Simulation summary

*BHCl → *BCl + *H over Cu(111) by rev-vdW-DF2 (remark: this method missed its lab check) -> forward barrier Ea,fwd, referenced to the adsorbed reactant 0.36 eV
hydroxylated hexagonal La2O3(0001) surface with 10.0 OH/nm², band of the O-H stretch of OH bonded to two La (mixed with the O-H stretch of OH bonded to three La; one mode per cell), 1.2 nm² cell by rev-vdW-DF2 (remark: not checked against measurements; one of several forms of this termination) -> IIR per cell (E ⊥ surface) 0.7 km/mol